First-principles data

an adatom of Ni on free-standing monolayer InSe by HSE06 (remark: the same atoms are lower as another defect; the spin is unsure; may be a broken-symmetry spin state; such sites, shapes and spins missed their lab check) => total magnetic moment (spin only) in charge state 0 0.0 μ_B